Calculated properties

CrPt4 (No. 87); WC (remark: not the ground state); net moment: 0.43 μB per atom
C10H14FeN4O12 (No. 2), at 4 GPa; r²SCAN+rVV10; net moment: 0.10 μB per atom
HoPo (No. 139); MS-PBEl; net moment: 0.00 μB per atom
Sc2CrPt9 (P4/mmm); r2SCAN meta-GGA; net moment: 0.24 μB per atom
ScFeGe (I4/mmm), spins alternating (001) planes; GGA-PBEsol; net moment: 0.00 μB per atom
BaSrCrSnO6 (No. 216), -1.5% biaxial strain in the (001) plane; MS0; net moment: 0.20 μB per atom
RuTiTaO6 (No. 102), -1.5% biaxial strain in the (001) plane, other dimensions held; GGA-PBEsol; net moment: 0.11 μB per atom
PuMg2 (No. 227); PBEsol+SOC; net moment: 1.88 μB per atom
Mo2Re2S3Te5 (No. 156); HSE03; net moment: 0.08 μB per atom
Cu2MnSiSSe3 (No. 8), on the lattice of Cu2CdSiSSe3; TPSS; net moment: 0.62 μB per atom
MnGaNO (No. 29); LDA+U (remark: not the ground state); net moment: 1.25 μB per atom
Fe6InSb (No. 123), +2.4% biaxial strain in the (001) plane; GGA-PBEsol; net moment: 1.68 μB per atom
CrF5 (No. 12); DFT-LDA; net moment: 0.17 μB per atom
Zr2CrMnCo2 (Cmcm), +1.5% biaxial strain in the (100) plane; GGA-PBEsol (remark: doubtful); net moment: 0.14 μB per atom
Co2NiAl (Fm-3m); GGA-PBEsol; net moment: 0.59 μB per atom
CsNaMnH6 (F-43m); GGA-PBEsol; net moment: 0.33 μB per atom
Ti2TaNbNi2Al10 (No. 139); r2SCAN meta-GGA; net moment: 0.18 μB per atom
LaCr4Se8 (No. 166), spins alternating (10-10) planes; HSE06 hybrid DFT; net moment: 0.03 μB per atom
Y3TaCo8 (R3m); mBEEF; net moment: 0.56 μB per atom
CoNi2Pd (No. 123), +1% biaxial strain in the (001) plane; GGA-PBEsol; net moment: 0.83 μB per atom
FePtPdNi5 (No. 123); GGA-PBEsol; net moment: 0.81 μB per atom
CrRh5 (No. 65); r2SCAN meta-GGA; net moment: 0.13 μB per atom
Fe6PdPt3Ni4 (No. 1); r2SCAN meta-GGA; net moment: 1.60 μB per atom
TiN (P-6m2); HSE06 hybrid DFT; net moment: 0.47 μB per atom
Mn2AgSnTe4 (No. 121); GGA-PBEsol; net moment: 0.00 μB per atom
FeCoAl2 (No. 123); SCAN+rVV10 (remark: doubtful); net moment: 0.33 μB per atom
Pd3NiCu2 (No. 123); MS0; net moment: 0.27 μB per atom
Fe3Mo (No. 223); GGA-PBEsol; net moment: 1.38 μB per atom
MnPd8 (I4/mmm), -1% biaxial strain in the (110) plane; GGA-PBEsol; net moment: 0.57 μB per atom
GdCuSi (No. 194), -1.5% biaxial strain in the (10-10) plane; r2SCAN meta-GGA; net moment: 2.36 μB per atom [experiment: unstrained GdCuSi (AlB2 type, P6/mmm): saturation moment per atom 2.3 μB]
FeSbO4 (No. 109), +2.4% biaxial strain in the (001) plane; HSE06 hybrid DFT; net moment: 0.00 μB per atom
Sr2ReRhO6 (No. 148); optB88-vdW; net moment: 0.13 μB per atom